DFT results

compound, space group, case, functional, remark, result, measured
ScSr2, R-3m, -, HISS, without LO-TO splitting, highest optical phonon frequency at Γ 155 cm-1, -
InBN2, P-4m2, -, GGA-PBEsol, -, orientationally averaged effective hole mass (harmonic average) 0.294 m0; polycrystalline shear modulus in the Voigt-Reuss-Hill approximation 114.5 GPa; aggregate Young's modulus Y (VRH) 292.7 GPa; second-order elastic constant C11 400.0 GPa; second-order elastic constant C12 73.54 GPa, -
Sr2InBiO6, C2/m, -, MACE-MPA-0 (machine-learned potential), -, B_0 116 GPa, -
ZnBeS2, Pmc2_1, -, r²SCAN, -, volume per atom 16.9 Å³ per atom, -
Rb3ReO4, I-42m, on the lattice of Cs3ReO4, r²SCAN, without LO-TO splitting, highest optical phonon frequency at Γ 830 cm-1, -
PtNi, R-3m, +1% biaxial strain in the (11-20) plane, GGA-PBEsol, without LO-TO splitting, highest optical phonon frequency at Γ 249 cm-1, -
GaAcCaO4, I4mm, on the lattice of SrAcGaO4, r2SCAN+D3(BJ), without LO-TO splitting, highest optical phonon frequency at Γ 622 cm-1, -
AlMo2WC2, P6_3/mmc, -, r2SCAN-L, doubtful: it includes the strain energy of another functional's geometry, ΔE_f -0.02 eV atom⁻¹, -
Nb2MoRu4Ag, P4/mmm, -, GGA-PBEsol, -, B_0 249 GPa, -
rock-salt zinc selenide, -, +2% biaxial strain in the (001) plane, DFT-LDA, -, lowest zone-center optical phonon frequency (negative if imaginary) 22.05 cm-1, -
Ga4TeSeS2, Cm, +1% biaxial strain in the (100) plane, PET-OMAD-S+D3(BJ) (machine-learned potential), -, volume per atom 23.6 Å³ per atom, -
TaNa3Se4, I-42m, -, HISS, -, volume per atom 32.3 Å³ per atom, -
Rh7Ti, Fm-3m, -, r²SCAN, without LO-TO splitting, highest optical phonon frequency at Γ 261 cm-1, -
ZnRh2Sc2, Immm, -, MACE-MPA-0 (machine-learned potential), -, B_0 106 GPa, -
Al4CS4, Cmc2_1, -, r²SCAN, -, electron effective mass m* 0.35 m0, -
V2Zr2C3Si, Imm2, on the lattice of Zr2Ta2C3Si, BEEF-vdW, -, theoretical band gap E_g 0.00 eV, -
ZnCd5SSe5, R3, -, WC, -, volume per atom 26.3 Å³ per atom, -
Sn3Pb2Si3, P3m1, -, GGA-PBEsol, -, ΔE_f 0.29 eV atom⁻¹, -
CuAu-I ordered GaInAs2, -, "+3% uniaxial strain along [001], other dimensions held", HSE, -, theoretical band gap E_g 0.41 eV, "unstrained Ga0.5In0.5As (alloy, F-43m): band gap 0.75 eV"
La3Cs3S3Te2Se, Cm, -, GGA-PBEsol, -, polycrystalline shear wave velocity 1.927 km/s; Θ_D (elastic) 194.8 K, -
W4S3Se5, P3m1, "+2.4% biaxial strain in the (0001) plane, other dimensions held", r2SCAN+D3(BJ), -, average nearest-neighbor distance 2.487 angstrom; minimum first-shell distance around Se 2.534 angstrom; largest Se–ligand distance in the first coordination shell 2.542 angstrom, -
Al4Zn3La2Ag, P-4m2, -, PET-MAD-S 1.6 (machine-learned potential), without LO-TO splitting, highest optical phonon frequency at Γ 279 cm-1, -
Ga4Li5, P-3m1, -, SCAN+rVV10, -, average DOS within approximately ±0.2 eV of the Fermi level 0.132 states/eV per atom, -
SnMg2GeO6, C2/m, -, r²SCAN, -, ⟨ε_∞⟩ 3.734; mean long-wavelength refractive index 1.932, -